| crystal | symmetry | functional | result |
|---|---|---|---|
| hafnium manganese nitride (Hf4MnN2) | Cmcm, #63 | r2SCAN | Neel temperature 327 K; mean-field critical temperature 441 K; asymptotic Curie temperature -269 K; spin wave (SW) bandwidth W_SW 170 meV; maximum magnon velocity v_max 87 km/s; velocity of the slowest spin waves 35 km/s |
| Sr3Pt2Ga3 intermetallic | Cmcm, #63 | r2SCAN | principal EFG component V_zz at the Pt site 14.7 ×10²¹ V/m²; asymmetry parameter of the electric field gradient at Pt 1 |